We ran ωB97X-D3(BJ) on gaseous Ir(NH3) (name: ammineiridium) and found that its Hirshfeld partial charge on iridium is -0.31 e, its Hirshfeld charge of the ammine ligand is 0.31 e, its Hirshfeld Nα − Nβ for the Ir atom is 1.00 and its Hirshfeld spin population of the ammine ligand is 0.00.
We ran transition-state theory on HSE06-D3(BJ)//r2SCAN+rVV10 on tetrakis(ethylmethylamido)hafnium adsorbed on bare a-Al2O3 (1.11 nm² supercell) (remark: not checked against measurements; crowded by its periodic images; includes a rearrangement of the surface; one patch of a glass that a learned potential made) and found that its Arrhenius parameter Ea of molecular desorption at 250 °C is 4.47 eV, its log10(k_des/s⁻¹) for molecular desorption at 150 °C is -28.9, its log10(k_des/s⁻¹) for molecular desorption at 250 °C is -18.7, its log10(k_des/s⁻¹) for molecular desorption at 350 °C is -11.8 and its log10(k_des/s⁻¹) for molecular desorption at 450 °C is -6.8.
We ran rev-vdW-DF2 on an adlayer of TiCp on Al-terminated γ-TiAl(110) (surface cell area 1.83 nm²) (remark: at best metastable in rev-vdW-DF2; a forced packing, past saturation) and found that its work function for an areal density of 4.9 adsorbates per nm² is 3.46 eV and its average net Bader charge on each adsorbate at 4.9 nm^-2 is 0.12 e.
We ran LAK on r2SCAN geometries on crystalline SiGe (F-43m) containing 6.25 Pb_Si impurities per hundred Si sites (1.5×10²¹ cm⁻³) (ordered alloy, periodic dopants in charge state q = 0, undoped lattice parameters from r2SCAN, w/o SOC) (remark: the same calculation in HSE06 missed its lab check) and found that its calculated doped-minus-undoped band gap difference using the host-like band edges is -0.134 eV.
We ran HSE06 on r2SCAN geometries on an In atom (bonded to 5 O; to 6 O without the defect; 2.58 Å from the defect) at an O vacancy holding one H (charge +1; as H on metal; the missing O was bonded to 2 In and 1 Ga; nearest metals Ga at 1.9 Å, In at 2.3 Å, In at 2.6 Å, Zn at 2.8 Å and In at 3.1 Å) in a-InGaZnO4 (cooling rate 270 K/ps) (remark: such values missed their lab check, which had only other elements; a learned potential made the glass) and found that its ¹¹⁵In nuclear quadrupole coupling constant (C_Q) is 292 MHz.
We ran r2SCAN with semicore states on an O atom (bonded to 1 In, 1 Ga and 2 Zn at 1.95 to 2.24 Å) in amorphous 3:1:2 indium-gallium-zinc oxide (sample 2, generated by quenching, no defect introduced) (remark: such values missed their lab check; a learned potential made the glass) and found that its ¹⁷O quadrupolar coupling constant C_Q is 1.44 MHz.
When Re on In's site in bixbyite In2O3 (space group Ia-3) (on the 24d site with 6 O neighbours at a mean 2.19 Å) is calculated with DD-RSH-CAM (remark: a lower state may be missing; spin-orbit coupling matters here, and is left out; less sure for a partly filled d or f shell; the host's gap may be too wide), the transition level ε(4+/3+) measured from the VBM is 1.22 eV, the transition level ε(4+/3+) measured down from the CBM is 2.45 eV, the transition level ε(3+/2+) measured from the VBM is 2.11 eV and the transition level ε(3+/2+) measured down from the CBM is 1.56 eV.
We ran HSE06 on r2SCAN geometries on a Ga atom (bonded to 4 O at 1.80 to 1.87 Å) (the 3rd highest in coupling of 3 such) in amorphous Ga-Zn oxide (Ga:Zn = 1:2) (defect-free, quenched sample 2) (remark: such values missed their lab check; a learned potential made the glass) and found that its ⁷¹Ga C_Q is -18.4 MHz.
We ran TASK on r2SCAN+rVV10 geometries on WS2 (2H polytype, P63/mmc) containing 5.7×10²⁰ Nb atoms per cm³ on 3.12% of its W lattice sites (layered bulk, neutral dopants in a periodic supercell, undoped r2SCAN+rVV10 lattice parameters, without SOC) (remark: the same calculation in HSE06 missed its lab check) and found that its calculated doped-minus-undoped band gap difference using the host-like band edges is -0.045 eV.
We ran rev-vdW-DF2 on CNC(CH2)NC* → CNCNC* + CH2* on Ni(111) (remark: not checked against measurements) and found that its energy of reaction with all species adsorbed separately is 1.47 eV.
When Cl atom transfer from adsorbed SiClI to the Si-terminated TaSi2(10-12) surface, leaving SiI* is calculated with rev-vdW-DF2 (remark: not checked against measurements), the energy of reaction with all species adsorbed separately is -0.76 eV.
When Ir6 cluster adsorbed on clean TaC(100) (minimum-energy piled-up or vertical arrangement) is calculated with r2SCAN+rVV10, the smallest Ir-Ir separation within the cluster is 2.54 angstrom, the nearest-neighbour distance to surface C is 1.92 angstrom, the Q_Bader of the cluster is -2.30 e, the ms of the cluster (Hirshfeld, net) is 0.0 μB and the metal–support adhesion energy of the whole cluster, with the free cluster held in its adsorbed shape (positive if bound) is 20.95 eV.